Simulation summary

compound, space group, system, functional, remark, result
tetragonal TlZn₇Ba₂, No. 115, -, vdW-DF-C09, -, density of states within about 0.2 eV of the Fermi level 0.647 states/eV per atom
FeCoPt2, P4/mmm, -, v2-sregTM, -, density of states within about 0.2 eV of the Fermi level 0.429 states/eV per atom; mean Fermi velocity 5.596 10⁵ m/s; spin polarisation near the Fermi level -15.35 %; largest spin moment on one atom 3.096 μB
TaMo2Si2C5, P3m1, -, hybrid DFT (HSE06), -, density of states within about 0.2 eV of the Fermi level 0.335 states/eV per atom
rhombohedral CuPtCo₃, No. 160, P = 10 GPa, DFT (r2SCAN), -, density of states within about 0.2 eV of the Fermi level 0.684 states/eV per atom; spin polarisation near the Fermi level -60.34 %; largest spin moment on one atom 1.945 μB
rhombohedral Y₅N, No. 166, -, r2SCAN+SOC, -, density of states within about 0.2 eV of the Fermi level 1.004 states/eV per atom
tetragonal Ga₂AuRuLa, No. 129, -, DFT (PBEsol), -, density of states within about 0.2 eV of the Fermi level 0.735 states/eV per atom
tetragonal AgZr₂Hf, No. 123, +2% (110) biaxial strain, LAK, -, density of states within about 0.2 eV of the Fermi level 0.782 states/eV per atom; mean Fermi velocity 2.689 10⁵ m/s
tetragonal Pd₂PtFeMn₂, No. 99, "uniaxially strained by +3% along [110], zero transverse strain", DFT (PBEsol), not the ground state, "density of states within about 0.2 eV of the Fermi level 0.606 states/eV per atom; spin polarisation near the Fermi level -50.64 %; largest spin moment on one atom 3.847 μB; energy relative to the unstrained cell 8.777 meV/atom; uniaxial stress, positive in tension 6.684 GPa"